Computed values

4H-SiC, Mg–Be complex (Mg_Si–Be_Si), 4H polytype, charge -1, spin 1/2, on the hexagonal site of Si and the hexagonal site of Si, about C1 symmetry, nucleus: C with 3 Si at 1.85 to 1.87 Å and 1 Mg at 2.17 Å, with the most spin
functional: PBEsol on HSE06 geometries
remark: may be spin-contaminated
isotropic ¹³C hyperfine coupling a: 26.1 MHz
axial ¹³C hyperfine coupling b (A∥ = a + 2b): 34.8 MHz
net spin on the atom (in its Voronoi cell): 0.368 electrons

cubic C (No. 227), O–B complex (O_C–B_C), charge 0, spin 1/2, about Cs symmetry, nucleus: C with 4 C at 1.53 to 1.54 Å, 3.71 Å from the atom with the most spin, mean of 2 alike
functional: DD-PBE0 on HSE06 geometries
isotropic ¹³C hyperfine coupling a: 11.3 MHz
axial ¹³C hyperfine coupling b (A∥ = a + 2b): 1.39 MHz
net spin on the atom (in its Voronoi cell): 0.010 electrons